Computed values

When S1 Se2 (space group P2<sub>1</sub>) is calculated with r2SCAN+rVV10 (remark: without LO-TO splitting), the ω<sub>max</sub>(Γ) is 350 cm⁻¹. When As1 Ba1 Cd1 F1 (space group P4/nmm) is calculated with r²SCAN (remark: without LO-TO splitting), the ω<sub>max</sub>(Γ) is 255 cm⁻¹. When Co2 Ga1 Sb1 Ta2 (space group I-42d) is calculated with r²SCAN (remark: without LO-TO splitting), the ω<sub>max</sub>(Γ) is 310 cm⁻¹. We ran r²SCAN on La2 O5 Zr1 (space group Pnma) (remark: without LO-TO splitting) and found that its ω<sub>max</sub>(Γ) is 657 cm⁻¹. We ran r2SCAN+U on In2 Mg1 O6 V1 (space group P1) (remark: without LO-TO splitting) and found that its ω<sub>max</sub>(Γ) is 686 cm⁻¹. We ran r²SCAN on O1 P1 Sc1 Sr1 (space group Pmc2<sub>1</sub>) (remark: without LO-TO splitting) and found that its ω<sub>max</sub>(Γ) is 594 cm⁻¹. We ran r2SCAN+rVV10 on C7H6FNO4 (space group C2/c) (remark: without LO-TO splitting) and found that its ω<sub>max</sub>(Γ) is 3208 cm⁻¹. We ran r²SCAN on Cu1 Li2 O7 P2 (space group C2/c) (remark: without LO-TO splitting) and found that its ω<sub>max</sub>(Γ) is 1223 cm⁻¹. We ran r²SCAN on Cu3O2(AsO4) (space group Cmc21) (remark: without LO-TO splitting) and found that its ω<sub>max</sub>(Γ) is 870 cm⁻¹. When C4 Co3 O12 Sr1 (space group R3) is calculated with r2SCAN+U (remark: without LO-TO splitting), the ω<sub>max</sub>(Γ) is 1509 cm⁻¹. We ran r2SCAN+rVV10 on ordered HgTe<sub>0.8</sub>S<sub>0.2</sub> (space group R3m) (remark: without LO-TO splitting) and found that its ω<sub>max</sub>(Γ) is 243 cm⁻¹. When As1 Te1 Ti1 (space group Immm) is calculated with r²SCAN (remark: without LO-TO splitting), the ω<sub>max</sub>(Γ) is 294 cm⁻¹. We ran r2SCAN+rVV10 on ordered FeTe<sub>0.25</sub>Se<sub>0.75</sub> (space group Amm2) (remark: without LO-TO splitting) and found that its ω<sub>max</sub>(Γ) is 272 cm⁻¹. When Ba3 Ge1 Se4 (space group Pmn2<sub>1</sub>) is calculated with r2SCAN+rVV10 (remark: has imaginary modes; without LO-TO splitting), the ω<sub>max</sub>(Γ) is 204 cm⁻¹. When As1 S6 Sb3 (space group Cmc2<sub>1</sub>) is calculated with r2SCAN+rVV10 (remark: has imaginary modes; without LO-TO splitting), the ω<sub>max</sub>(Γ) is 373 cm⁻¹. We ran r2SCAN+U on F3 O2 V2 (space group P-1) (remark: without LO-TO splitting) and found that its ω<sub>max</sub>(Γ) is 719 cm⁻¹.